First-principles data

the P-4m2 phase of Si₃Ge with gallium substituted for 6.25% of its germanium atoms (7.5×10²⁰ dopants per cm³) (periodically doped ordered alloy, neutral impurities, r2SCAN cell parameters from before doping) was studied in DFT-r2SCAN (remark: the same calculation in HSE06 missed its lab check), where its SOC correction to m*_opt for the undoped host with rigid bands filled to the same hole density equals 5 %.
Within r2SCAN+rVV10 on r2SCAN geometries, one extra Cu atom in porous carbon-doped silicon oxide (SiCOH) with two methyl groups for each three Si (charge state -1, E_F at midgap, averaged over the lowest-energy site of each cell) (remark: not checked against measurements; the glass is a bond-switching model) is found to have a solution energy referenced to bulk Cu of 4.24 eV and an E_sol (ref. free Cu atom) of 0.11 eV.
the [Ni(S₂O₃)(H₂O)₅] species in an aqueous medium (octahedral, triplet, ligand bound by 1 S; ligand, in any protonation state: thiosulfate) was studied in B3LYP-D4/C-PCM with no outer waters, where its r(O–H) for the most positive H equals 0.971 Å, its zero-point vibrational energy equals 366.4 kJ/mol and its co-ordination number of the nickel centre equals 6.
A substitutional selenium impurity at the oxygen site in low quartz (silica) (charge -1, spin 1/2, about C1 symmetry, nucleus: O with 2 Si at 1.60 to 1.62 Å, 4.09 Å from the atom with the most spin) was studied in DFT-HSE06 (remark: this charge is never the stable one), where its Fermi contact hyperfine coupling a_iso of ¹⁷O equals -7.16 MHz, its ¹⁷O anisotropic hfi parameter (A∥ − a)/2 equals -0.57 MHz, its ¹⁷O quadrupole coupling constant equals -5.03 MHz, its asymmetry parameter η equals 0.39, its net spin within the atom's Voronoi cell equals 0.005 electrons and its N_s↑ − N_s↓ in the atom's PAW sphere equals 0.001 electrons.
A C atom (in C2H3O2; bonded to 3 H and C) of reacted acetic acid (split into C2H3O2 (on Ga) and H (on N)) on bare GaN(10-10) (coverage 1.01 per nm²) was studied in r2SCAN ΔSCF on r2SCAN+rVV10 geometries (remark: its lab check passed, but had no case like this; other products may be lower), where its C 1s XPS peak position on a binding-energy scale zeroed at the adsorbate-free surface's vacuum level and calibrated with one measured line equals 290.67 eV.
Within RPBE//rev-vdW-DF2, surface decomposition of SiCl₄* to SiCl₃* + Cl* on the Si termination of Mo₃Si(110) (remark: DFT didn't follow the whole path; the reactant is unbound in this method, so this means little) is found to have an intrinsic activation energy of the surface step, from the adsorbed reactant of 0.62 eV.
the reaction MoO2Cl2* → MoO2Cl* + Cl* on Mo(110) precovered with 14.3 Zn per nm² (1.12 nm² cell) was studied in rev-vdW-DF2 (remark: this method missed its lab check on clean surfaces' barriers), where its intrinsic activation energy of the surface step, from the adsorbed reactant equals 0.18 eV, its energy of the activated complex relative to the reactant in the gas phase equals -1.09 eV and its transition-state energy relative to that on the clean surface, both referenced to the gas phase equals 3.40 eV.
the gas-phase dissociative electron attachment e⁻ + AlMe(O2CH) → AlMe + O2CH⁻ was studied in B2GP-PLYP-D3(BJ)//ωB97X-D3(BJ) (remark: not checked against measurements), where its thermochemical threshold at 0 K equals 0.75 eV.